Simulation summary

compound; symmetry; case; method; remark; density of states within about 0.2 eV of the Fermi level [states/eV per atom]
4H(a)-Se2Ta; -; two-dimensional crystal, 1 layer thick; r²SCAN+rVV10; -; 0.780
CaSr8; I4/mmm, tetragonal; (110)-oriented surface, t_film = 17.6 Å; PBEsol; -; 1.206
AuScSn; P6_3mc, hexagonal; (10-10)-oriented surface, t_film = 3.9 Å; HSEsol; -; 0.549
SbSc2Se; Pnma, orthorhombic; (001)-oriented surface, t_film = 13.4 Å; r²SCAN+SOC; -; 0.843
Ag2FeLa5; Pbam, orthorhombic; (010)-oriented surface, t_film = 18.3 Å; HSE06; -; 0.829
TiNbC2; P4/mmm; (110) surface, 6.6 Å film; optB88-vdW; -; 0.249
Ag3Au4La2; -; film with its surfaces parallel to the (001) planes, slab thickness of about 7 Å, surface indexed in the ordered cell; r²SCAN; -; 0.469
NbS3SeW; Pm, monoclinic; two-dimensional crystal, 2 ML; optB88-vdW; -; 0.462
MgRhZr2; P4mm, tetragonal; (110)-oriented surface, t_film = 4.6 Å; PBEsol; doubtful; 0.953
Ag3Zn4Al4; P-1; (100) surface, 14.1 Å film; r²SCAN+SOC; -; 0.279
Al8CuRu3; Immm, orthorhombic; (010)-oriented surface, t_film = 12.5 Å; AM05; -; 0.220
AuCa2Mg; P4/mmm, tetragonal; -; r²SCAN+SOC; doubtful; 0.626
AlAu2Sr2; Fdd2, orthorhombic; (100)-oriented surface, t_film = 5.4 Å; LDA; -; 0.801
Al3Ga2Zr; C2/c, monoclinic; (001)-oriented surface, t_film = 11.7 Å; HSE12s; -; 0.279
PdS2V; P-6m2, hexagonal; (11-20)-oriented surface, t_film = 7.7 Å; LDA; -; 0.663
Ga3Mg2Pd2; C2/m, monoclinic; -; HSE06; -; 0.226